Calculated properties

Within DFT-HSE06, triclinic ZnLi2Br2I2 (P1) (+2% strain applied along the [010] axis) is found to have a calculated smallest direct gap of 4.545 eV, a hole mass (harmonic mean over directions) of 1.253 m_e, an energy relative to the unstrained cell of 0.424 meV/atom and a uniaxial stress, positive in tension of 0.215 GPa.
monoclinic C28H20N2O4 (C2/c) was studied in DFT (LDA), where its calculated band gap equals 1.08 eV.